## germanium-antimony-tellurium-selenium glass (38 at.% Ge, 6 at.% Sb, 29 at.% Te and 27 at.% Se)
DFT (r2SCAN) results
remark: a learned potential made the glass
static dielectric constant: 23.621

## germanium-antimony-sulfur glass (35 at.% Ge, 32 at.% Sb and 33 at.% S)
r2SCAN+rVV10 results
remark: a learned potential made the glass; this method failed its lab check; its conductivities tend to be low
Allen-Feldman thermal conductivity at 300 K: 0.178 W/(m K)
thermal diffusivity at 300 K: 0.124 mm²/s

## amorphous Al61La25Ti14 oxide
r2SCAN+rVV10 results
remark: a learned potential made the glass
harmonic heat capacity (500 K): 0.665 J/(g K)
harmonic heat capacity (600 K): 0.693 J/(g K)

## gallium-selenium glass (22 at.% Ga and 78 at.% Se)
r2SCAN+rVV10 results
remark: a learned potential made the glass
harmonic heat capacity (500 K): 0.318 J/(g K)
harmonic heat capacity (600 K): 0.320 J/(g K)

## Si20.9B9Sr7.5O62.7 glass
r2SCAN with HSE06's shift results
remark: a learned potential made the glass
calculated Tauc gap: 6.675 eV
refractive index at 633 nm: 1.531

## ZTO glass (Zn:Sn = 59:41)
r2SCAN+rVV10 results
remark: a learned potential made the glass
density: 6.145 g/cm³
Young's modulus: 110.284 GPa
mean coordination of the cations: 4.968
mean bond length: 2.027 Å
formation energy: -1.668 eV/atom

## Si17.4La8.7Zr8.7O65.2 glass
r2SCAN+rVV10 results
remark: a learned potential made the glass; this method failed its lab check; its conductivities tend to be low
Allen-Feldman thermal conductivity (600 K): 0.821 W/(m K)

## Ti12.4Al12Hf11O64.7 glass
DFT (r2SCAN) results
remark: a learned potential made the glass
static dielectric constant: 17.886

## gallium-antimony-tellurium-selenium glass (7 at.% Ga, 20 at.% Sb, 57.7 at.% Te and 15.3 at.% Se)
hybrid DFT (HSE06) results
remark: a learned potential made the glass
calculated gap without tail states: 1.302 eV

## amorphous As13Te63Se24
r2SCAN+rVV10 results
remark: a learned potential made the glass; this method failed its lab check; its conductivities tend to be low
Allen-Feldman thermal conductivity (600 K): 0.137 W/(m K)

## In30.3Si8.1O61.6 glass
r2SCAN+rVV10 results
remark: a learned potential made the glass
density: 5.964 g/cm³
Young's modulus: 96.108 GPa
mean coordination of the cations: 5.303
mean bond length: 2.075 Å
formation energy: -2.054 eV/atom

## Si20.5Na12.2Ti6.7O60.6 glass
r2SCAN+rVV10 results
remark: a learned potential made the glass
density: 2.551 g/cm³
Young's modulus: 54.482 GPa
mean coordination of the cations: 4.575
mean bond length: 1.969 Å
formation energy: -2.888 eV/atom